At the GGA-PBE level, Ga6AsP2Sb3 [P31m] shows a V/N of 25.8 Å³ per atom.
According to SevenNet-l3i5+D3(BJ) (machine-learned potential), H16AsP3F4 [Cm] has an energy of mixing ΔE_mix (reference states: H4PF and H4AsF, both in space group P63mc) of -0.183 meV/atom.
According to GGA-PBE, TiNb3C2N2 [P-6m2] has a bulk modulus K of 290 GPa.
At the PBE+D3(BJ) level, a two-dimensional crystal of ordered Sn0.5Ge0.5SSe [P2/m] (3 layers) shows a calculated band gap of 0.19 eV.